Calculations on SrTh2N3 (#164) with DFT-r2SCAN yield an energy of formation of -1.59 eV per atom.
Calculations on Ti2PbO (P63/mmc) with DFT-r2SCAN yield an energy of formation of -1.28 eV per atom.
Calculations on Ca2Gd3Si3O13 (#176) with DFT-r2SCAN yield an energy of formation of -3.35 eV per atom.
Calculations on Ta35AgTe5Se5 (#79) with r²SCAN+rVV10 yield an energy of formation of -0.22 eV per atom.
With r²SCAN+rVV10, we obtain for CaHgC4 (#191) an energy of formation of -0.18 eV per atom.
Calculations on La2AlRhO6 (#26) with DFT-r2SCAN yield an energy of formation of -2.98 eV per atom.
Calculations on Li4Fe3CrO8 (#115) with r²SCAN+U yield an energy of formation of -2.05 eV per atom.
With DFT-r2SCAN, we obtain for Hg2AuAlS4 (#121) an energy of formation of -0.46 eV per atom.
With DFT-r2SCAN, we obtain for ScCo2RuB2 (Cmmm) an energy of formation of -0.47 eV per atom.
With DFT-r2SCAN, we obtain for CsCuHfSe3 (#63) an energy of formation of -1.31 eV per atom.
Calculations on BaZnOTe (#186) with HSEsol yield an energy of formation of -1.79 eV per atom.
Calculations on LiGdMgN2 (#10) with DFT-r2SCAN yield an energy of formation of -1.12 eV per atom.